{"compound": "amorphous In-Ga-O with In:Ga = 1:1", "system": "In atom (bonded to 6 O; 4.00 Å from the defect) at interstitial H (charge +1; as a hydroxyl; nearest metals In at 2.7 Å, Ga at 2.7 Å, In at 2.7 Å, Ga at 2.8 Å and In at 2.9 Å)", "method": "r²SCAN", "remark": "such values missed their lab check, which had only other elements; a learned potential made the glass; includes a lasting rearrangement of the glass; the sign means little, as η is near 1", "¹¹⁵In quadrupolar coupling constant C_Q [MHz]": 156, "η (EFG)": 0.91}
{"compound": "methyl-functionalized amorphous SiO₂ (model of SiOCH) with 2.8 Si-CH₃/nm² and 1.4 OH/nm²", "system": "reaction [C4H7O2]* + Ru(tmm)(CO)3 → [C4H7O2]Ru(tmm)(CO)2* + CO (Ru(tmm)(CO)3 = tricarbonyl(trimethylenemethane)ruthenium) at a full inhibitor layer of butanoic acid (bound by nPrCOOH + OH* → C4H7O2* + H2O; 0.7 per nm²), 1.45 nm² supercell, gas pressure 10 Pa", "method": "transition-state theory on r²SCAN+rVV10", "remark": "not checked against measurements; an unconfirmed saddle; one patch of a glass that a learned potential made; the slab may have a lower form; with estimated vibrations", "lg(r_net / s⁻¹) per site, competing pathways excluded, T = 150 °C": -18.2, "lg(r_net / s⁻¹) per site, competing pathways excluded, T = 250 °C": -14.8, "lg(r_net / s⁻¹) per site, competing pathways excluded, T = 350 °C": -12.5}
{"compound": "t-HfO₂ (space group P42/nmc) co-doped with 12.5% Gd and 6.25% Ti on cation sites plus 3.12% compensating V_O per O site", "system": "fully relaxed, single Hf₂₆Gd₄Ti₂O₆₂ SQS", "method": "HSE06 on r²SCAN+rVV10 geometries", "remark": "the same calculation in r2SCAN+rVV10 missed its lab check; the polar phase is strongly distorted; the tetragonal cell is distorted, and is tetragonal only on average; nearer to cubic than to tetragonal", "total energy difference with respect to the polar Pca2_1 polymorph [meV per formula unit]": -31.9}
{"compound": "H₂O(a) + Cl(a) → HCl(a) + OH(a) on θ-CuAl₂(001) (Al-terminated)", "method": "rev-vdW-DF2", "remark": "not checked against measurements", "ΔEr (each adsorbed species calculated separately) [eV]": 0.49}